Computed values

Q: What does r²SCAN molecular dynamics give for one impact of a neutral 5 eV F atom on amorphous SiO₂ slab bearing 1.4 free OH groups per square nanometer (incident along the normal, aimed at a point 0.1 Å from the highest Si atom, on a line that passes 1.28 Å from O at the top and 1.96 Å from H 0.1 Å above the top, slab at 0 K) (remark: not checked against measurements; one trajectory, not a mean; a learned potential made the glass)?
A: The exit angle of the OH ejected from the front (from the normal) is 27 degrees.

Task: estimate the CCSD(T)//ωB97X-D3(BJ) result for the gas-phase protolysis Ru(OH)2F3 + H2O → Ru(OH)3F2 + HF (remark: the same calculation in ωB97M-V missed its lab check on transition metals' reaction enthalpies).
Answer: enthalpy of reaction at 298 K -31.2 kJ/mol

Task: estimate the LAK on r²SCAN geometries result for an O atom (bonded to 2 Ga and 2 Zn; 3.50 Å from the defect) at an O vacancy (charge 0; the missing O was bonded to 1 In, 1 Ga and 2 Zn; nearest metals In at 1.5 Å, Zn at 1.8 Å, Ga at 2.0 Å, Zn at 2.5 Å and Ga at 3.6 Å) in amorphous InGaZnO_x (In/Ga/Zn molar ratio 1/3/2) (remark: such values missed their lab check; a learned potential made the glass).
Answer: NQCC C_Q for ¹⁷O 1.74 MHz

Q: What does CCSD(T)//ωB97X-D3(BJ) give for the fragmentation of an isolated Ru(CO)₃(OH₂) molecule into Ru(CO)₃⁻ and H₂O upon electron attachment (remark: not checked against measurements; some of this molecule's thresholds have a large triples correction)?
A: The thermochemical threshold at 0 K is -0.80 eV.

Q: What does HSE06 hybrid DFT give for N on O's site next to N on O's site in HfO2 (space group Pca21) (charge +3, spin 1/2, on the O site with 3 Hf at a mean 2.10 Å and the O site with 4 Hf at a mean 2.18 Å, about C1 symmetry, nucleus: Hf with 6 O at 1.96 to 2.35 Å and 2 N at 2.21 to 2.70 Å, 2.7 Å from the atom with the most spin) (remark: the electron may be partly the host's own; the isotropic part lacks core polarization)?
A: The principal component of A(¹⁷⁷Hf) with the smallest absolute value is 60.6 MHz, the hafnium-177 hyperfine interaction tensor eigenvalue with the middle absolute value is 61.2 MHz and the principal component of A(¹⁷⁷Hf) with the largest absolute value is 81.6 MHz.

Q: What does optB88-vdW on rev-vdW-DF2 geometries give for an ordered monolayer of the thiol C18H38S (R-SH → RS* + H*, R = octadecyl, H* on a surface anion) on bare tetragonal SrTiO3(001), TiO2-ended (surface density 3.3 molecules per nm², 1 in each cell) (remark: this kind of calculation missed its lab check; such changes were mostly too negative)?
A: The work function shift ΔΦ on coating (vacuum-level step, excluding band bending) is 0.17 eV.

Q: What does r²SCAN+rVV10 on rev-vdW-DF2 geometries give for an ordered monolayer of the sulfonic acid C6H6O3S (R-SO3H → RSO3* + ½ H2, R = phenyl) on bare Pt(111) (4.28 molecules per nm², 2 per cell) (remark: this kind of calculation missed its lab check; such changes were mostly too negative; includes a rearrangement of the surface)?
A: The coating-induced work function change is -2.83 eV.

Task: estimate the harmonic transition-state theory on RPBE//rev-vdW-DF2 result for the reaction AlH3(N(CH3)3)* → AlH3* + N(CH3)3* on Al/Sc-terminated Al3Sc(111) precovered with 3.0 (Cp) per nm² (2.03 nm² cell) (remark: the surface itself rearranges; may include a further rebuilding of the surface; no saddle was found on the path; may be too fast, as any rise to the separated fragments isn't counted).
Answer: 200 °C forward rate constant, log10(k/s⁻¹) 9.9, 300 °C forward rate constant, log10(k/s⁻¹) 10.7 and 400 °C forward rate constant, log10(k/s⁻¹) 11.2

Q: What does r²SCAN ΔSCF on r²SCAN+rVV10 geometries give for a C atom (in CH3; bonded to 3 H, and to Si of the surface) of reacted SiMe3Cl (split into C2H6ClSi (on C and Si) and CH3 (on Si)) on bare 4H-SiC(11-20) (coverage 0.93 per nm²) (remark: its lab check passed, but had no case like this; other products may be lower)?
A: The binding energy Eb of the carbon 1s level with respect to the vacuum level of the surface without adsorbates (calibrated to one measured line) is 288.79 eV, the binding energy offset of the carbon 1s photoemission peak from the substrate's own peak is 0.99 eV, the initial-state contribution to the C 1s core-level shift relative to the substrate peak is -0.22 eV and the final-state contribution to the C 1s core-level shift relative to the substrate peak is 1.21 eV.

Q: What does RPBE//rev-vdW-DF2 give for the reaction SiHCl3* → SiHCl2* + Cl* on Ni/Si-terminated NiSi(010) (axes b < a < c) (remark: the reactant is unbound in this method, so this means little)?
A: The ETS − EIS, with the adsorbed reactant as initial state is 0.26 eV.

Q: What does r²SCAN on HSE06 geometries give for a nearest-neighbor Ga(Zn)–Cu(Zn) pair in wurtzite zinc(II) oxide (charge +1, spin 1/2, about C1 symmetry, nucleus: Zn with 4 O at 1.96 to 1.99 Å, 3.17 Å from the atom with the most spin)?
A: The zinc-67 nuclear quadrupole coupling constant (NQCC) is -3.63 MHz and the integrated spin magnetization in the atom's Voronoi volume is 0.002 electrons.

Q: What does harmonic transition-state theory on rev-vdW-DF2 give for SiF₃CH₃* → CH₃* + SiF₃* on Co/Si-terminated CoSi₂(110) (remark: this method missed its lab check on barriers; DFT didn't follow the whole path)?
A: The 200 °C forward rate constant, log10(k/s⁻¹) is 1.1, the 300 °C forward rate constant, log10(k/s⁻¹) is 2.9, the 400 °C forward rate constant, log10(k/s⁻¹) is 4.1, the log10 of the reverse rate constant in s⁻¹ at 300 °C, per site at unit coverages is 1.1 and the reactive sticking coefficient at 300 °C (log10) is -10.3.

Q: What does rev-vdW-DF2//r²SCAN+rVV10 give for the reaction NH2N(CH3)2(g) → NH2* + N(CH3)2* (dissociative adsorption; NH2 goes to the N atom and N(CH3)2 to the Al atom) at two top atoms that face each other across a trough (bare Al and bare N) on clean (101̄0) surface of AlN (periodic cell with a 1.23 nm² cross section) (remark: r2SCAN+rVV10 missed its lab check on barriers)?
A: The activation energy from the adsorbed state is 2.40 eV, the transition-state energy relative to the separated reactants is -0.26 eV and the Ea,rev is 0.77 eV.

Q: What does PBE0-D3(BJ) on r²SCAN+rVV10 geometries give for the reaction Si-OH + CH3OH → Si-OCH3 + H2O of one molecule with one Si-OH bond in amorphous SiO₂ (OH/Si = 1/6, modeled as Si₃₆O₇₅H₆) (lowest-lying among such bonds considered) (remark: the same calculation in r2SCAN+rVV10 missed its lab check on reaction energies; the glass is a bond-switching model)?
A: The net reaction energy (zero at infinitely separated molecule and glass, byproduct evolved as free gas, exothermic negative) is -0.17 eV.

Task: estimate the r²SCAN+rVV10 result for the band of the bend of GeH bonded to three Si (2 modes per cell) at the reacting site after the step O-H* + HfCl4 → O-HfCl3* + HCl on Si₀.₅Ge₀.₅(100) dimer row with OH on Si and H on Ge in every dimer, alternating side to side (lateral cell size 1.2 nm²) (remark: one random arrangement of the alloy; the product may have lower forms).
Answer: intensity-weighted ⟨ν̃_harm⟩ 561 cm-1 and harmonic vibrational frequency upon H-to-D isotopic substitution 400 cm-1

Task: estimate the harmonic transition-state theory on r²SCAN+rVV10//rev-vdW-DF2 result for the elementary step CH₃CHCH₂* + * → CH₂CHCH₂* + H* on Ni₂Al₃(101̄1) with Al termination (remark: the same calculation in rev-vdW-DF2 missed its lab check on barriers).
Answer: 200 °C forward rate constant, log10(k/s⁻¹) 2.8, 300 °C forward rate constant, log10(k/s⁻¹) 4.6, 400 °C forward rate constant, log10(k/s⁻¹) 5.8, log10 of the reverse rate constant in s⁻¹ at 300 °C, per site at unit coverages 3.2 and reactive sticking coefficient at 300 °C (log10) 0.0

Task: estimate the DD-r²SCAN + one-dimensional multiphonon theory with HSE06 coupling result for a nearest-neighbor v(O)–Y(Al) pair in sapphire (aluminium oxide) (overall spin moment 1 μB when the defect charge is +3, 0 μB when it is +2) (remark: the repulsion is overstated; such values missed their lab check badly, and real capture can be far faster).
Answer: direct non-radiative multiphonon capture cross-section for holes at 300 K, defect initially in charge state +2 1.1e-20 cm²

Q: What does DFT (PBEsol) give for a 2-atom Zn cluster on W(110), with half a layer of O in threefold hollows (2×1) (lowest form found, unreacted with the surface) (remark: the same calculation in r2SCAN+rVV10 missed its lab check)?
A: The average adatom–adatom binding energy per atom of the cluster, isolated-adatom reference (positive = attractive) is 0.16 eV, the single-atom removal energy, referenced to an isolated adatom on the surface is 0.32 eV, the formation energy per atom with respect to bulk metal is 0.34 eV and the mean adsorption energy per atom relative to free atoms (positive = exothermic) is 1.24 eV.

Q: What does DD-r²SCAN give for Ca on La's site next to N on O's site in rhombohedral LaAlO3 (space group R-3c) (in its lowest form at each charge) (remark: rough, as the host's stress is far from linear; depends on the cell's size; not checked against measurements)?
A: The ΔV_rel (q = +3, EF = EV) is 9.4 Å3 and the relaxation volume for q = +3, EF at the CBM is 5.4 Å3.

Task: estimate the r²SCAN+rVV10 result for a shorted parallel-plate capacitor made of (0001)-oriented WZ AlN and (101)-oriented, oxygen-terminated RuO₂ electrodes (8 cation planes thick, rutile RuO2 strained to fit the film, single domain, polarized from bottom to top, with one N vacancy in the outermost layer at the top interface, one per 50 Å², neutral cell, planes counted from the interface that the polarization points away from) (remark: not checked against measurements; an electrode reconstructed).
Answer: band shift due to the defect at cation plane 7, relative to EF -0.37 eV and band shift due to the defect at cation plane 8, relative to EF -0.42 eV

Task: estimate the r2SCAN meta-GGA result for an O atom (bonded to 2 In and 1 Zn; to 3 In and 1 Zn without the defect; 3.34 Å from the defect) at an O vacancy (charge +2; the missing O was bonded to 2 In and 1 Zn; nearest metals In at 2.4 Å, Zn at 2.5 Å, In at 2.6 Å, In at 3.3 Å and In at 3.6 Å) in amorphous InGaZnO_x (In/Ga/Zn molar ratio 10/1/1) (remark: not checked against measurements; a learned potential made the glass; the structure isn't a minimum in HSE06; includes a lasting rearrangement of the glass; without the cell's charged background, about 0.2 eV higher per unit of positive charge; with the core hole its sign may differ).
Answer: initial-state O 1s core-level shift (CLS) from the mean O binding energy in the defect-free film -0.26 eV and initial-state chemical shift of the O 1s XPS binding energy from the same atom's defect-free value -0.38 eV

Q: What does r2SCAN meta-GGA give for an additional Br atom in a-TaN (in one cell, at the most stable site, with nearby atoms Ta 2.55, N 2.81, N 2.84, N 2.86, Ta 2.86, Ta 2.92, Ta 3.00, Ta 3.06, Ta 3.14 Å away) (remark: a learned potential made the glass)?
A: The atoms-in-molecules (AIM) net charge on the Br atom is -0.65 e, the approximate partial volume of Br is 13.7 Å3 and the max. host atom displacement (N moves most) is 1.39 Å.

Task: estimate the LAK on r²SCAN geometries result for an O atom (bonded to 2 In and 2 Zn at 1.93 to 2.24 Å) in amorphous InZnO_x (In/Zn = 2/1) (melt-quench model no. 6, without defects) (remark: such values missed their lab check; a learned potential made the glass).
Answer: NQCC C_Q for ¹⁷O 3.65 MHz

Task: estimate the rev-vdW-DF2 result for the reaction NH* → H* + N* on Al/Ni-terminated NiAl(110) precovered with 7.5 Al(CH3) per nm² (simulation cell of 0.94 nm² in the surface plane) (remark: this method missed its lab check on clean surfaces' barriers; an adsorbed state may be short-lived; the barrier may be too high, as the path starts above the reactants' lowest state; the surface itself rearranges; the layer rearranges into a higher form than its reference, and a lower one may exist).
Answer: ETS − EIS, with the adsorbed reactant as initial state 2.79 eV

Task: estimate the r²SCAN+rVV10 result for a single adatom of Hf at a step of type A (square microfacet) on Al(111) (remark: this method missed its lab check on metal adatoms; the adatom is metastable, as it's lower once it enters or rearranges the surface).
Answer: adatom adsorption energy at the lower step edge, referenced to the isolated atom (negative if bound) -5.472 eV

Task: estimate the r²SCAN on rescaled PBEsol geometries result for a freestanding 0.87-nm-diameter nanowire oriented along the [110] direction of cobalt (Co) (space group Fm3̄m) (14 atoms per unit cell, T = 300 K, transport along the wire axis) (remark: not checked against measurements; a lower magnetic state may have been missed).
Answer: ballistic-limit conductance (chemical potential shift Δμ = -0.2 eV) 10.0 G₀, ballistic-limit conductance (chemical potential shift Δμ = -0.1 eV) 10.5 G₀, ballistic-limit conductance (chemical potential shift Δμ = +0.1 eV) 10.2 G₀ and ballistic-limit conductance (chemical potential shift Δμ = +0.2 eV) 10.1 G₀

Q: What does r2SCAN meta-GGA give for barium titanium oxide (BaTiO₃) (space group P4mm) (tetragonal perovskite cell, (010) plane sheared in [101], only that shear stress nonzero) (remark: in r2SCAN the structure is unstable, or nearly so, even before it's strained; the structure may change to another form before the highest stress; past the peak, where the crystal may have given way)?
A: The Cauchy shear stress τ under 36.8% shear deformation is 0.64 GPa.

Task: estimate the LAK with a full core hole on r²SCAN geometries result for an O atom (neighbours Zn at 1.98 Å (which has 5 O), Zn at 2.02 Å (4 O), In at 2.20 Å (6 O), In at 2.33 Å (5 O)) in amorphous InGaZnO_x (In/Ga/Zn molar ratio 5/1/6) (quenched sample no. 5, free of defects, convolved with a 1 eV broadening function, energies calibrated on the observed peak of ZnO) (remark: such values missed their lab check; a learned potential made the glass).
Answer: O K-edge onset energy (σ = 0.25 Mb) 531.95 eV, O K-edge XAS intensity-weighted average energy (IWAE, 528–548 eV) 538.19 eV, energy position of peak 1 of 3 in the O K-edge X-ray absorption near-edge structure 533.8 eV, energy of the 2nd of 3 peaks in the O K-edge XANES 538.8 eV and O K-edge XANES peak position (peak 3 of 3) 542.2 eV

Q: What does rev-vdW-DF2 give for the reaction Ti(N(CH3)2)2Cl2(g) + 3 SiH2I2(g) → TiSi2(s) + 2 CH3NCH2(g) + SiCl2(g) + H2(g) + 6 HI(g) (remark: this method missed its lab check, putting depositions too far uphill)?
A: The reaction energy (electronic) is 7.90 eV, the Gibbs reaction energy at 200 °C, all gases at 1 bar each is 3.57 eV, the Gibbs reaction energy at 300 °C, all gases at 1 bar each is 2.80 eV and the Gibbs reaction energy at 400 °C, all gases at 1 bar each is 2.03 eV.

Task: estimate the LC-ωPBE-D3(BJ)/SMD//B3LYP-D4 result for the wet-etch step in which aqueous H₂O₂ breaks the Y-O bond of the Y₂O₃ cluster model YF₂(H₂O)-OY(OH)₂(H₂O) while keeping its own O-O bond (plus 3 explicit H2O, etchant conc. 1 M, route beginning with attachment of the incoming group to the metal) (remark: this method missed its lab check; the change with temperature is unreliable; the metal has fewer neighbors than in many solids, so may react far more easily than its film; the metal may hold too few waters; ωB97M-V's barriers on metals are below measured ones; forms with a further bridge, which can be much lower, were left out).
Answer: log10 of the per-bond transition state theory rate in s⁻¹ at 80 °C in 1 M etchant 6.5

Task: estimate the r²SCAN+rVV10//rev-vdW-DF2 result for Hf/N-terminated HfN(100) with adsorbed Hf(NH)Br₄ (remark: the same calculation in rev-vdW-DF2 missed its lab check).
Answer: formation energy relative to Hf(s), HBr(g), NH₃(g) and H₂(g) -12.30 eV

Task: estimate the DD-RSH-CAM result for Re on Zn's site in zinc-blende ZnSe (space group F-43m) (remark: spin-orbit coupling matters here, and is left out; less sure for a partly filled d or f shell).
Answer: trap level Et − Ev (+2/+1) 0.68 eV, trap depth Ec − Et (+2/+1) 2.41 eV, trap level Et − Ev (+1/0) 1.46 eV and trap depth Ec − Et (+1/0) 1.62 eV